{"compound": "the reaction CH3CH(CH3)OH* → CH3C(CH3)OH* + H* on Mo(110) precovered with 2.3 (EtCp) per nm²", "system": "1.75 nm² cell", "method": "harmonic transition-state theory on rev-vdW-DF2", "remark": "this method missed its lab check on clean surfaces' barriers; may be too fast, as any rise to the separated fragments isn't counted", "log10 k_fwd (s⁻¹) at 200 °C": 0.8, "log10 k_fwd (s⁻¹) at 300 °C": 2.9, "log10 k_fwd (s⁻¹) at 400 °C": 4.3, "log10 γ (reaction probability per gas-phase collision with the surface, no blocking by the layer, 300 °C)": -9.6}
{"compound": "Ru(CH3)(CO)2* dissociation into Ru(CH3)(CO)* and CO* on Ru(0001)", "method": "harmonic transition-state theory on rev-vdW-DF2", "remark": "this method missed its lab check on barriers; a ligand is bound by another atom than usual", "log10 k_fwd (s⁻¹) at 200 °C": 9.9, "log10 k_fwd (s⁻¹) at 300 °C": 10.5, "log10 k_fwd (s⁻¹) at 400 °C": 10.9}
{"compound": "the reaction AlH3(N(CH3)3)* → AlH2(N(CH3)3)* + H* on Al/Rh-terminated RhAl(110) precovered with 5.9 Cl per nm²", "system": "1.01 nm² cell", "method": "harmonic transition-state theory on optB88-vdW//rev-vdW-DF2", "remark": "the same calculation in rev-vdW-DF2 missed its lab check on clean surfaces' barriers; the layer rearranges into a higher form than its reference, and a lower one may exist; may be too fast, as any rise to the separated fragments isn't counted", "log10 k_fwd (s⁻¹) at 200 °C": 11.7, "log10 k_fwd (s⁻¹) at 300 °C": 12.0, "log10 k_fwd (s⁻¹) at 400 °C": 12.2, "log10 γ (reaction probability per gas-phase collision with the surface, no blocking by the layer, 300 °C)": 0.0}
{"compound": "decomposition of SiH2I2* to SiH2I* + I* over silicon-terminated tetragonal MoSi2(112) with preadsorbed bromine (6.5 atoms/nm²)", "system": "1.24 nm² cell", "method": "harmonic transition-state theory on rev-vdW-DF2", "remark": "this method missed its lab check on clean surfaces' barriers; the surface itself rearranges; the layer has a lower arrangement that the search missed; the barrier may be too high, as the path starts above the reactants' lowest state; the layer rearranges into a higher form than its reference, and a lower one may exist", "log10 k_fwd (s⁻¹) at 200 °C": -10.2, "log10 k_fwd (s⁻¹) at 300 °C": -6.3, "log10 k_fwd (s⁻¹) at 400 °C": -3.5}
{"compound": "splitting of surface-bound N2H4 into surface-bound NH2NH and one hydrogen adatom on rhodium (111) precovered with methylcyclopentadienyl at an areal density of 1.9 nm⁻²", "system": "1.57 nm² cell", "method": "harmonic transition-state theory on optB88-vdW//rev-vdW-DF2", "remark": "the same calculation in rev-vdW-DF2 missed its lab check on clean surfaces' barriers", "log10 k_fwd (s⁻¹) at 200 °C": 5.7, "log10 k_fwd (s⁻¹) at 300 °C": 6.8, "log10 k_fwd (s⁻¹) at 400 °C": 7.6, "log10 of the site-normalized backward rate constant in s⁻¹ at unit coverages, 300 °C": 4.2}
{"compound": "reaction Ir(C2H4)2(acac)* + O* → Ir(C2H4)2* + CH3C(O)2CHC(CH3)O* on Ir(111) precovered with 7.4 O per nm²", "system": "1.61 nm² cell, acac: acetylacetonate", "method": "harmonic transition-state theory on RPBE//rev-vdW-DF2", "remark": "only an estimate, as no saddle converged; may be too fast, as any rise to the separated fragments isn't counted", "log10(kf/s⁻¹) at 200 °C, per site at unit coverages": -6.6, "log10(kf/s⁻¹) at 300 °C, per site at unit coverages": -2.8, "log10(kf/s⁻¹) at 400 °C, per site at unit coverages": -0.1}
{"compound": "reaction HfCp2Cl2* → Hf(cyclo[CCHCHCHCH])CpCl2* + H* on Hf/N-terminated HfN(100)", "method": "harmonic transition-state theory on optB88-vdW//rev-vdW-DF2", "remark": "the same calculation in rev-vdW-DF2 missed its lab check on barriers; the barrier may be too low, as DFT didn't follow the whole path", "log10 k_fwd (s⁻¹) at 200 °C": 9.8, "log10 k_fwd (s⁻¹) at 300 °C": 10.1, "log10 k_fwd (s⁻¹) at 400 °C": 10.4, "log10 of the site-normalized backward rate constant in s⁻¹ at unit coverages, 300 °C": -6.6, "log10 of the reaction probability per incident gas molecule at 300 °C": 0.0}
{"compound": "bond-breaking step Si(CH3)(CHCH2)* → SiCHCH2* + CH3* on the Al/Cu-terminated (101) slab of θ-CuAl2", "method": "harmonic transition-state theory on RPBE//rev-vdW-DF2", "remark": "the surface itself rearranges", "log10 k_fwd (s⁻¹) at 200 °C": 0.3, "log10 k_fwd (s⁻¹) at 300 °C": 2.5, "log10 k_fwd (s⁻¹) at 400 °C": 4.1}